First-principles data

crystal	symmetry	theory	result
silver aluminum fluoride Ag3AlF6	#12	r2SCAN meta-GGA	magnetic moment 0.00 μB per atom
Cs2TeO4	#62	HSE06 hybrid DFT	calculated least direct gap 4.93 eV; calculated band gap with spin-orbit coupling 4.93 eV